ZrWCoSi2 (F222) by PBEsol -> N(E) within ~0.4 eV of E$_{F}$ 0.867 states/eV per atom, spin polarisation in the vicinity of the Fermi level -19.51 %, largest atomic spin magnetic moment 0.868 μ_B
V$_{3}$TaTi$_{2}$C$_{4}$ (C2, monoclinic) by PET-OMat-S (machine-learned potential) -> cell volume per atom 11.6 A^3/atom